DFT results

crystal & symmetry & case & theory & remark & result \\
\hline
CdLiNaO₄Ti & I-4, #82 & +1.5% (001) biaxial strain & DFT-r2SCAN & - & strain-induced change in total energy 0.770 meV/atom; mean biaxial stress (tension positive) 0.606 GPa \\
BC₄CuN₄ & P-43m, #215 & under biaxial strain of +2.4% in the (111) plane, other dimensions fixed & DFT (LDA) & - & strain-induced change in total energy 6.941 meV/atom; mean biaxial stress (tension positive) 3.704 GPa \\
Cd₃S₄SeZn₂ & R3m, #160 & uniaxially strained by -0.5% along [11-20] & Stillinger-Weber (force field) & - & strain-induced change in total energy 0.199 meV/atom; σ_uniaxial (tensile > 0) -0.529 GPa \\
wurtzite MgSe & - & -0.75% (11-20) biaxial strain & PET-OMat-S (machine-learned potential) & - & strain-induced change in total energy 0.551 meV/atom; mean biaxial stress (tension positive) -0.444 GPa \\
GaSb & - & +3% (110) biaxial strain & PET-OMat-S+D3(BJ) (machine-learned potential) & - & strain-induced change in total energy 17.05 meV/atom; mean biaxial stress (tension positive) 3.003 GPa \\
Cd3SnSe4 & I-42m & -2% uniaxial strain along [100] & DFT-PBEsol & - & strain-induced change in total energy 0.582 meV/atom; σ_uniaxial (tensile > 0) -0.293 GPa \\
Cl₃IPt & C2/m, #12 & +1.2% (001) biaxial strain & r²SCAN+D3(BJ) & - & strain-induced change in total energy 0.861 meV/atom; mean biaxial stress (tension positive) 0.449 GPa \\
ZnS & P63mc & +3% biaxial strain in the (0001) plane & DFT-PBEsol & - & strain-induced change in total energy 16.38 meV/atom; mean biaxial stress (tension positive) 4.382 GPa \\
Al₃GaN₃P & Cm, #8 & +1.5% (010) biaxial strain & HISS & - & strain-induced change in total energy 5.954 meV/atom; mean biaxial stress (tension positive) 4.953 GPa \\
MgSe₃TeZn₃ & P3m1, #156 & +1% (11-20) biaxial strain & PET-OMAD-S (machine-learned potential) & - & strain-induced change in total energy 1.424 meV/atom; mean biaxial stress (tension positive) 0.923 GPa \\
AlBa₂NbO₆ & Fm-3m, #225 & uniaxially strained by +2.4% along [111] & PET-OMat-S+D3(BJ) (machine-learned potential) & - & strain-induced change in total energy 6.632 meV/atom; σ_uniaxial (tensile > 0) 6.808 GPa \\
CN₂Si & Pmn2₁, #31 & +1% (001) biaxial strain & DFT-r2SCAN & - & strain-induced change in total energy 2.264 meV/atom; mean biaxial stress (tension positive) 4.433 GPa \\
Ge₃S₂Se₃Sn₂ & R3m, #160 & uniaxially strained by -1.5% along [0001] & DFT-PBEsol & doubtful: it relaxed to a cell whose proportions differ from the given one's by over 8% & strain-induced change in total energy 0.663 meV/atom; σ_uniaxial (tensile > 0) -0.662 GPa \\
Si₇Sn & Cm, #8 & -0.8% (001) biaxial strain & PET-OMat-S (machine-learned potential) & - & strain-induced change in total energy 1.448 meV/atom; mean biaxial stress (tension positive) -1.292 GPa \\
BeCdSe₂ & P-4m2, #115 & +0.5% (001) biaxial strain & DFT-PBEsol & - & strain-induced change in total energy 0.245 meV/atom; mean biaxial stress (tension positive) 0.376 GPa \\
wurtzite ZnTe & P63mc & +4.5% uniaxial strain along [0001] & r²SCAN+D3(BJ) & - & strain-induced change in total energy 15.25 meV/atom; σ_uniaxial (tensile > 0) 4.062 GPa \\
Pb4CdSTe4 & R-3m & +1% uniaxial strain along [1-100] & DFT (LDA) & - & strain-induced change in total energy 0.501 meV/atom; σ_uniaxial (tensile > 0) 0.546 GPa \\
CGeSi₈ & R3m, #160 & +1.5% (10-10) biaxial strain & HSE12s & - & strain-induced change in total energy 5.825 meV/atom; mean biaxial stress (tension positive) 3.390 GPa \\
infinite-layer CuO₂Sr & P4/mmm, #123 & uniaxially strained by +2.4% along [110] & MACE-MPA-0 (machine-learned potential) & - & strain-induced change in total energy 5.790 meV/atom; σ_uniaxial (tensile > 0) 5.651 GPa \\
Al₂BaO₄ & C2, #5 & uniaxially strained by -3.6% along [001] & DFT-r2SCAN & doubtful & strain-induced change in total energy 10.06 meV/atom; σ_uniaxial (tensile > 0) -4.565 GPa \\
AlNbO₄ & P2/c, #13 & +2% (100) biaxial strain & DFT (LDA) & - & strain-induced change in total energy 5.603 meV/atom; mean biaxial stress (tension positive) 4.997 GPa \\
Ag₄SbSn & P4/mmm, #123 & +1.5% (110) biaxial strain & DFT-r2SCAN & doubtful & strain-induced change in total energy 2.389 meV/atom \\
Al₃Cu₂ & P-3m1, #164 & sheared by +3.6% between the [11-20] and [0001] axes & PET-OMat-S (machine-learned potential) & - & strain-induced change in total energy 2.129 meV/atom; τ 1.293 GPa \\
MgS₂Zn & P-4m2, #115 & +1% (001) biaxial strain & PET-OMat-S (machine-learned potential) & - & strain-induced change in total energy 0.945 meV/atom; mean biaxial stress (tension positive) 0.699 GPa \\
rock salt BaTe & Fm-3m, #225 & +1.5% (001) biaxial strain & PET-MAD-S 1.6+D3(BJ) (machine-learned potential) & - & strain-induced change in total energy 4.968 meV/atom; mean biaxial stress (tension positive) 1.156 GPa \\
L12 Au₃Cu & - & sheared by +3.6% between the [110] and [001] axes & WC & - & strain-induced change in total energy 2.547 meV/atom; τ 1.623 GPa \\
Be₄OSe₃ & P-43m, #215 & uniaxially strained by -2% along [110] & GFN1-xTB (tight binding) & - & strain-induced change in total energy 3.281 meV/atom; σ_uniaxial (tensile > 0) -3.662 GPa \\
Br₄Cs₃Fr & Cmmm, #65 & -2.25% (010) biaxial strain & r²SCAN+D3(BJ)-ATM & - & strain-induced change in total energy 5.910 meV/atom; mean biaxial stress (tension positive) -0.927 GPa \\
Al₃N₄Sc & Amm2, #38 & uniaxially strained by -2.4% along [010] & DFT-PBEsol & - & strain-induced change in total energy 4.674 meV/atom; σ_uniaxial (tensile > 0) -5.544 GPa \\
Al₃GaMo₄Zr₄ & Amm2, #38 & +2.4% (001) biaxial strain & DFT-r2SCAN & doubtful & strain-induced change in total energy 19.18 meV/atom \\
rutile O₂Sn & - & uniaxially strained by +1.2% along [100] & DFT-PBEsol & - & strain-induced change in total energy 0.604 meV/atom; σ_uniaxial (tensile > 0) 1.341 GPa \\
Na2H2ClF3 & Pm & +4.5% biaxial strain in the (001) plane, other dimensions held & MACE-MPA-0 (machine-learned potential) & - & strain-induced change in total energy 8.205 meV/atom; mean biaxial stress (tension positive) 1.706 GPa \\